First-principles data

crystal; symmetry; system; functional; remark; result
orthorhombic Mo3ReS8; Pmm2, orthorhombic; -3% isotropic strain within the (010) plane; GFN1-xTB (tight binding); doubtful: it relaxed to a cell whose proportions differ from the given one's by over 8%; "electronic DOS in a window of about ±0.4 eV centered on the Fermi energy 0.234 states/eV per atom; energy relative to the unstrained structure 18.70 meV per atom; average in-plane stress (tensile positive) -5.734 GPa"
trigonal TaSiC2; P3m1, trigonal; +1.5% [0001] uniaxial strain; PBE; -; "electronic DOS in a window of about ±0.4 eV centered on the Fermi energy 0.366 states/eV per atom; energy relative to the unstrained structure 2.702 meV per atom; longitudinal stress in uniaxial tension (+) or compression (−) 4.664 GPa"
tetragonal CrN; I4/mmm, tetragonal; -; r2SCAN+rVV10; doubtful; electronic DOS in a window of about ±0.4 eV centered on the Fermi energy 0.098 states/eV per atom
monoclinic Al3B5As8; Pm, monoclinic; -; PBE+D3(BJ); -; electronic DOS in a window of about ±0.4 eV centered on the Fermi energy 0.234 states/eV per atom